Compound, Space group, System, Functional, Remark, Highest optical phonon frequency at Γ [1/cm]
Pt₄AgTiCu₄ intermetallic, Pmmm, -, GGA-PBEsol, without LO-TO splitting, 269
germanium carbide, R-3m, -, GGA-PBEsol, without LO-TO splitting, 951
NiPt₂Au₉ intermetallic, C2/m, biaxially strained by +3% in the (001) plane, r²SCAN, without LO-TO splitting, 187
TiNbNi2Zn2, P-3m1, -, PET-OMAD-S (machine-learned potential), without LO-TO splitting, 319
Ag2ZnCl4, I-42m, -, HSE, without LO-TO splitting, 276
TiSiC₂, P-4m2, +2.4% uniaxial deformation along [100], GGA-PBEsol, without LO-TO splitting, 746
Mg₂ZnO₃ (magnesium zinc oxide), Cc, biaxially strained by +1.2% in the (001) plane, GGA-PBEsol, without LO-TO splitting, 530
In₂Al₂P₃As, P-4m2, +1.5% uniaxial deformation along [110], r²SCAN, without LO-TO splitting, 416
rock-salt TaC, Fm-3m, -1% biaxial strain in the (110) plane, HSE, without LO-TO splitting, 605
Ta₂Cu intermetallic, P2₁/m, -, r²SCAN, without LO-TO splitting, 213
Na₂Ga₂O₂SSe, Pm, biaxially strained by -2% in the (001) plane, GGA-PBEsol, without LO-TO splitting, 700
chalcopyrite silver gallium telluride, -, biaxially strained by +1.5% in the (110) plane, r²SCAN, without LO-TO splitting, 197